With DFT (r2SCAN), we obtain for MgZrIn2 in Cmmm an ωp of 4.86 eV, an rms Fermi velocity ⟨v_F²⟩^(1/2) of 7.39 ×10⁵ m/s, an interconnect figure of merit ρλ of 16.5 ×10⁻¹⁶ Ω m², a ħω_p,min of 3.90 eV, a maximum Drude plasma frequency of 5.35 eV and a ρ × λ (best axis) of 12.8 ×10⁻¹⁶ Ω m².
Calculations on Sc6As2Te3Se in No. 12 with DFT (r2SCAN) yield an ωp of 2.97 eV, an rms Fermi velocity ⟨v_F²⟩^(1/2) of 4.03 ×10⁵ m/s, an interconnect figure of merit ρλ of 23.8 ×10⁻¹⁶ Ω m², a ħω_p,min of 2.13 eV, a maximum Drude plasma frequency of 3.45 eV and a ρ × λ (best axis) of 18.2 ×10⁻¹⁶ Ω m².
Calculations on AlCu3Y2 in No. 194 with DFT (r2SCAN) yield an ωp of 3.92 eV, an rms Fermi velocity ⟨v_F²⟩^(1/2) of 4.62 ×10⁵ m/s, an interconnect figure of merit ρλ of 15.6 ×10⁻¹⁶ Ω m², a ħω_p,min of 3.82 eV, a maximum Drude plasma frequency of 3.96 eV and a ρ × λ (best axis) of 15.5 ×10⁻¹⁶ Ω m².
With DFT (r2SCAN), we obtain for ZnRhNiCa2 in No. 44 an ωp of 4.18 eV, an rms Fermi velocity ⟨v_F²⟩^(1/2) of 5.55 ×10⁵ m/s, an interconnect figure of merit ρλ of 16.2 ×10⁻¹⁶ Ω m², a ħω_p,min of 3.48 eV, a maximum Drude plasma frequency of 4.64 eV and a ρ × λ (best axis) of 14.1 ×10⁻¹⁶ Ω m².